Computed values

We ran r2SCAN+rVV10 on C<sub>54</sub>H<sub>46</sub> glass (density 1.783 g/cm³) (remark: a learned potential made the glass; this method failed its lab check; its conductivities tend to be low) and found that its Allen-Feldman thermal conductivity (100 K) is 0.351 W/(m K), its Allen-Feldman thermal conductivity (150 K) is 0.540 W/(m K), its Allen-Feldman thermal conductivity (200 K) is 0.698 W/(m K), its Allen-Feldman thermal conductivity (250 K) is 0.828 W/(m K), its Allen-Feldman thermal conductivity (400 K) is 1.10 W/(m K) and its Allen-Feldman thermal conductivity (500 K) is 1.22 W/(m K). We ran r2SCAN+rVV10 on amorphous Ge29Sb19Si13Se39 (remark: a learned potential made the glass; this method failed its lab check; its conductivities tend to be low) and found that its Allen-Feldman thermal conductivity (600 K) is 0.167 W/(m K). When Si<sub>0.69</sub>Zr<sub>0.18</sub>Al<sub>0.13</sub>O<sub>0.63</sub>N<sub>0.87</sub> glass is calculated with r2SCAN+rVV10 (remark: a learned potential made the glass; this method failed its lab check; its conductivities tend to be low), the Allen-Feldman thermal conductivity (600 K) is 1.26 W/(m K). When As<sub>19</sub>Ge<sub>9</sub>S<sub>72</sub> glass is calculated with r2SCAN+rVV10 (remark: a learned potential made the glass; this method failed its lab check; its conductivities tend to be low), the Allen-Feldman thermal conductivity (100 K) is 0.145 W/(m K), the Allen-Feldman thermal conductivity (150 K) is 0.159 W/(m K), the Allen-Feldman thermal conductivity (200 K) is 0.166 W/(m K), the Allen-Feldman thermal conductivity (250 K) is 0.169 W/(m K), the Allen-Feldman thermal conductivity (400 K) is 0.174 W/(m K) and the Allen-Feldman thermal conductivity (500 K) is 0.175 W/(m K). We ran r2SCAN+rVV10 on Al<sub>0.5</sub>Si<sub>0.5</sub>O<sub>0.7</sub>N<sub>0.7</sub> glass (remark: a learned potential made the glass; this method failed its lab check; its conductivities tend to be low) and found that its Allen-Feldman thermal conductivity (600 K) is 1.69 W/(m K). We ran r2SCAN+rVV10 on Si<sub>0.78</sub>Zr<sub>0.22</sub>O<sub>1.106</sub>N<sub>0.596</sub> glass (remark: a learned potential made the glass; this method failed its lab check; its conductivities tend to be low) and found that its Allen-Feldman thermal conductivity (600 K) is 1.06 W/(m K). When 88Ta<sub>2</sub>O<sub>5</sub>–12La<sub>2</sub>O<sub>3</sub> glass (mol%) is calculated with r2SCAN+rVV10 (remark: a learned potential made the glass; this method failed its lab check; its conductivities tend to be low), the Allen-Feldman thermal conductivity (600 K) is 0.761 W/(m K). When 84.7HfO<sub>2</sub>–5.8Y<sub>2</sub>O<sub>3</sub>–9.5MgO glass (mol%) is calculated with r2SCAN+rVV10 (remark: a learned potential made the glass; this method failed its lab check; its conductivities tend to be low), the Allen-Feldman thermal conductivity (100 K) is 0.412 W/(m K), the Allen-Feldman thermal conductivity (150 K) is 0.567 W/(m K), the Allen-Feldman thermal conductivity (200 K) is 0.684 W/(m K), the Allen-Feldman thermal conductivity (250 K) is 0.768 W/(m K), the Allen-Feldman thermal conductivity (400 K) is 0.903 W/(m K) and the Allen-Feldman thermal conductivity (500 K) is 0.944 W/(m K).